- hexagonal BaGaAl(11-20) surface (P-6m2, hexagonal), 4.4 Å film: vdW-DF-C09 IP 2.43 eV
- NiAg2Al5 (R3m), (11-20) surface, 5.7 Å film: hybrid DFT (HSE06) computed band gap E_g 0.00 eV
- rhombohedral Hg2SeTe (R3m, rhombohedral), Ag on the Hg site (next to 4 Te), 1 in 16: DFT (LDA) (remark: doubtful: it includes the strain energy of another functional's geometry) ΔE_sub 0.37 eV
- tetragonal LaPd4Sn2(100) surface (P42/mnm, tetragonal), 4.0 Å film: DFT (PBEsol) vacuum work function 4.38 eV
- BaScP2O8 (P-3m1), Se substituting for P, 1 in 6: hybrid DFT (HSE06) average DOS within approximately ±0.4 eV of the Fermi level 0.465 states/eV per atom
- trigonal SrSiV2O8(10-10) surface (P-3, trigonal), 13.8 Å film: HISS computed band gap E_g 5.41 eV
- orthorhombic Mg2Cd2HgTe5(100) surface (Imm2, orthorhombic), 6.9 Å film: DFT (r2SCAN) γ_surf 0.31 J/m2
- tetragonal CaCuAs(110) surface (I41md, tetragonal), 4.3 Å film: hybrid DFT (HSE06) (remark: doubtful: it includes the strain energy of another functional's geometry) γ_surf 0.81 J/m2
- triclinic SrMoN3 (P1, triclinic), Nb on the Mo site (site 1 of 2), 1 in 6: DFT (PBEsol) net spin magnetic moment per cell 1 Bohr magnetons, largest local spin magnetic moment μ_spin 0.179 Bohr magnetons
- orthorhombic Ti3IrO (Cmcm, orthorhombic): BLYP (remark: doubtful: it includes the strain energy of another functional's geometry) ΔH_f -1.55 eV per atom
- In5GaP2Sb4 (Pmm2), neutral In vacancy (site 5 of 5), 24-atom cell, from the pure elements: DFT (r2SCAN) energy of formation 3.14 eV
- hexagonal LaYO3 (lanthanum yttrium oxide) (P-6m2, hexagonal), neutral vacant O site, 30-atom cell, from the pure elements: SevenNet-0 (machine-learned potential) energy of formation 5.32 eV
- rhombohedral InAl3P3Sb (R3m, rhombohedral), neutral vacant Al site (next to 1 P and 3 Sb), 32-atom cell: PBEsol+SOC largest local spin magnetic moment μ_spin 0.203 Bohr magnetons, magnitude of the largest atomic orbital magnetic moment 0.002 Bohr magnetons
- stannite Cu2HgSnS4: DFT (r2SCAN) lattice constant a 5.592 Å, unit cell dimension c 10.92 Å [experiment: a = 5.576, c = 10.871 Å (stannite, 300 K)]
- monoclinic W2Pt4Ni3(001) surface (C2/m, monoclinic), 15.1 Å film: BLYP (remark: doubtful: it includes the strain energy of another functional's geometry) γ_surf 1.47 J/m2
- Pt2Pd2Ni5 (C2/m): EAM (force field) bulk elastic modulus 191 GPa
- tetragonal VIr2(101) surface (I41/amd, tetragonal), 3.7 Å film: DFT (r2SCAN) (remark: doubtful: it includes the strain energy of another functional's geometry) γ_surf 3.08 J/m2
- Ti12AgZn3 (P4/mmm): DFT (PBEsol) average DOS within approximately ±0.4 eV of the Fermi level 1.296 states/eV per atom
- CaLa2CBi (P4/mmm): DFT (r2SCAN) average DOS within approximately ±0.4 eV of the Fermi level 0.483 states/eV per atom
- WMn2 (Fd-3m), neutral W-on-Mn antisite, 24-atom cell: OFR2 average DOS within approximately ±0.4 eV of the Fermi level 1.238 states/eV per atom
- rhombohedral barium bismuthate(11-20) surface (R-3, rhombohedral), 9.3 Å film: hybrid DFT (HSE06) CBM depth below vacuum 3.97 eV
- monoclinic TaNbNi2Al4(010) surface (Cm, monoclinic), 5.6 Å film: hybrid DFT (HSE06) computed band gap E_g 0.00 eV
- orthorhombic HfO2 (hafnium oxide) (Pca21, orthorhombic), Mg on the Hf site, 1 in 8: PBEsol+SOC net spin magnetic moment per cell 1.998 Bohr magnetons, largest local spin magnetic moment μ_spin 0.471 Bohr magnetons, magnitude of the largest atomic orbital magnetic moment 0.007 Bohr magnetons
- tetragonal Ti2TaMn3 (P4/mmm, tetragonal): DFT (PBEsol) average DOS within approximately ±0.2 eV of the Fermi level 0.864 states/eV per atom, shear modulus (VRH average) 84.51 GPa, E_Hill 224.2 GPa, elastic stiffness constant C11 396.4 GPa, elastic stiffness constant C12 128.8 GPa, elastic stiffness constant C13 124.8 GPa